First-principles data

Q: What does r2SCAN+D3(BJ) give for C14H8Te2 [P21/c]?
A: The electron effective mass is 1.80 mₑ.

Task: estimate the DFT (PBEsol) result for intermetallic Be8CoIrAl2 [P-4m2] (external pressure of 3 GPa) (remark: doubtful).
Answer: electron effective mass 0.37 mₑ

Q: What does HSE06 hybrid DFT give for Cs2CoSeSF [Cm] (+2% uniaxial deformation along [11-20]) (remark: doubtful)?
A: The electron effective mass is 0.76 mₑ.

Task: estimate the DFT (PBEsol) result for LiHg2InSe2S2 [P-4] ((001)-plane biaxial strain: +1%).
Answer: electron effective mass 0.09 mₑ

Q: What does vdW-DF give for NbF5 (niobium(V) fluoride) [P4/n] (external pressure of 1.5 GPa)?
A: The electron effective mass is 3.30 mₑ.

Q: What does DFT (PBEsol) give for CaIn2SiO6 [Cc] (-3.6% biaxial strain in the (001) plane, other dimensions held)?
A: The electron effective mass is 0.34 mₑ.

Q: What does DFT-LDA give for a nanosheet of GeSb2Te4 (GST-124)?
A: The electron effective mass is 0.09 mₑ.

Q: What does DFT (PBEsol) give for InAl3As2P2 [P3m1] (-1.5% uniaxial deformation along [11-20])?
A: The electron effective mass is 0.36 mₑ.

Task: estimate the DFT (PBEsol) result for lead manganese cadmium fluoride (PbMnCdF6) [P312].
Answer: electron effective mass 0.65 mₑ

Task: estimate the SCAN+rVV10 result for silver aluminum titanium selenide (AgAlTiSe4) [I-4] (at the lattice parameters of AgAlSnSe4).
Answer: electron effective mass 1.02 mₑ

Q: What does r2SCAN+D3(BJ) give for Hf4SnS6Se4 [P3m1] (external pressure of 0.5 GPa)?
A: The electron effective mass is 0.53 mₑ.

Q: What does HSE06+D3 give for N [Immm] (at 4.5 GPa)?
A: The electron effective mass is 1.34 mₑ.

Task: estimate the GLLB-SC result for calcium magnesium selenide (CaMg5Se6) [C2/m] ((100)-plane biaxial strain: +1.6%).
Answer: electron effective mass 0.39 mₑ

Task: estimate the rVV10 result for C6H8N10O10 [P-1] ((001)-plane biaxial strain: -0.5%).
Answer: electron effective mass 4.11 mₑ

Task: estimate the BEEF-vdW result for lithium hafnium nitride (LiHf2N3) [P-3m1].
Answer: electron effective mass 0.66 mₑ

Q: What does DFT (PBEsol) give for cesium lithium indium chloride (Cs2LiInCl6) [Fm-3m]?
A: The electron effective mass is 0.48 mₑ.

Task: estimate the r2SCAN+D4 result for Al5Sb3Se3 [Pmm2] (+0.8% uniaxial deformation along [010]).
Answer: electron effective mass 0.25 mₑ

Task: estimate the AM05 result for LaLuO3 (lanthanum lutetium oxide) [P3m1].
Answer: electron effective mass 1.10 mₑ

Q: What does TASK give for InSeI (indium selenide iodide) [P3m1] (at the lattice parameters of InSeBr)?
A: The electron effective mass is 0.41 mₑ.

Task: estimate the GLLB-SC result for CdP2 [Pna21] (at 2 GPa).
Answer: electron effective mass 0.53 mₑ

Task: estimate the DFT (PBEsol) result for Zn3Se2Te [I-4m2] (+1% uniaxial deformation along [100]).
Answer: electron effective mass 0.08 mₑ

Task: estimate the rVV10 result for C18H16O4S2 [P2_1/c] (external pressure of 2 GPa) (remark: doubtful).
Answer: electron effective mass 6.71 mₑ

Q: What does LMBJ give for CaSnO3 [R-3] (+2.25% shear strain between [0001] and [1-100])?
A: The electron effective mass is 0.54 mₑ.

Q: What does rSCAN give for Si [C2/m] (+3.6% biaxial strain in the (010) plane, other dimensions held)?
A: The electron effective mass is 0.27 mₑ.
In the lab, unstrained Si (phase not stated) shows an electron mass of 0.19 m_e (light electrons (smaller of two masses)).

Q: What does mBJ give for Sc2Se2Te [Immm] ((001)-plane biaxial strain: +0.5%)?
A: The electron effective mass is 0.78 mₑ.

Q: What does GAM give for CsMg3ZnPAs2 [Pmm2] ((010)-plane biaxial strain: -1%)?
A: The electron effective mass is 0.22 mₑ.

Task: estimate the DFT (PBEsol) result for silver hafnium fluoride (Ag3HfF7) [Cm] (uniaxial strain ∥ [100]: +2.4%, transverse dimensions constant).
Answer: electron effective mass 0.65 mₑ

Task: estimate the DFT (PBEsol) result for TiZrO4 [C2/m] (remark: doubtful).
Answer: electron effective mass 3.57 mₑ

Q: What does AM05 give for CaC2 [I4/mmm] (+4.5% biaxial strain in the (001) plane)?
A: The electron effective mass is 0.46 mₑ.

Q: What does HSEsol+SOC give for zirconium platinum nickel germanide (Zr3Pt2NiGe3) [P3m1] (at the lattice parameters of Ti3Pt2NiGe3)?
A: The electron effective mass is 0.95 mₑ.

Q: What does HSE06 hybrid DFT give for cesium tantalum selenide (Cs3TaSe4) [I-42m]?
A: The electron effective mass is 0.86 mₑ.

Q: What does r2SCAN meta-GGA give for potassium lithium hafnium sulfide (K2Li2HfS4) [C2/m] (shear strain of +1.12% between the [010] and [001] directions) (remark: doubtful)?
A: The electron effective mass is 0.55 mₑ.